| crystal | space group | case | method | remark | result | expt. |
|---|---|---|---|---|---|---|
| tetragonal Tl₂FeF₅ | P4/mmm, #123 | - | DFT (r2SCAN) | - | ρ 6.12 g/cc; formation energy ΔEcp relative to the most competing phases 16 meV/atom | - |
| monoclinic Ho₃NTe₃ | P2₁/c, #14 | - | hybrid DFT (HSE06) | 4f levels left out | theoretical band gap Eg 1.78 eV | - |
| tetragonal Sc₄CoNi₂ | I4/mmm, #139 | non-spin-polarized | DFT (r2SCAN) | - | ρ 5.00 g/cc; cohesive energy per atom 4.62 eV per atom; density of states at the Fermi energy 0.785 per eV per atom | - |
| tetragonal La₅GaSn₂ | I4/mcm, #140 | - | DFT (r2SCAN) | - | average volume per atom 32.6 Å^3/atom | - |
| ScPt8P2 | C2/m | - | DFT (r2SCAN) | - | ρ 15.68 g/cc; formation energy ΔEcp relative to the most competing phases 96 meV/atom; cohesive energy per atom 5.72 eV per atom; density of states at the Fermi energy 0.35 per eV per atom | - |
| wurtzite LiBr | P63mc | - | r2SCAN+rVV10 with the gap of HSE06, with independent particles | - | k_film(365 nm) 0.00; thin-film refractive index (n) at λ = 365 nm 1.74 | - |
| Cu2CdSiTe2S2 | C2 | - | DFT (r2SCAN) | - | largest principal value of the r2SCAN BTE lattice thermal conductivity tensor at room temperature 3.91 W m-1 K-1 | - |
| α-Bi | - | (0001) surface | r2SCAN+rVV10 | - | surface energy 0.31 J m-2 | Bi (phase not stated): mean surface energy = 0.55 J/m² (523 K) |